First-principles data

With r2SCAN, we obtain for SbSc6Sn2 (space group P-62m, #189) a unscreened plasma energy of free electrons of 1.90 eV, a least unscreened plasma energy over polarisations of 1.57 eV, a lowest plasmon of 14.44 eV, a sunlight absorbed by an opaque piece of 53 %, a daylight through a 10 nm film of 32 % and a width of hyperbolic range of 0.00 eV. With r2SCAN, we obtain for Al3IrPt2Zr3 (space group P-62m, #189) an absorption of a small sphere in water (400 to 700 nm) of 15 μm²/μm³ and an absorption of a small sphere in water (700 to 1350 nm) of 5.8 μm²/μm³. Calculations on Cs2P2S6 (space group Immm, #71) with r2SCAN+rVV10 yield a distance to the next valence band of 0.12 eV. With r2SCAN, we obtain for TaVW2 (space group Fm-3m, #225) a mean Bader basin volume (Ta) of 14.7 Å³, a mean Bader basin volume (V) of 10.3 Å³ and a mean Bader basin volume (W) of 18.8 Å³. With r2SCAN, we obtain for Al2Hf3Zn (space group P4/mmm, #123) a states at the Fermi level of 0.82 per eV per atom. Calculations on Nb3As (space group P42/n) with r2SCAN yield a bulk modulus of 192 GPa. Calculations on Cu2Mg2Pt3 (space group Cmmm, #65) with r2SCAN yield a mean interband ε2 from 800 to 2500 nm of 31. With r2SCAN, we obtain for Pt3Bi2Sb2 (space group P21/c) a formation energy of -0.33 eV per atom.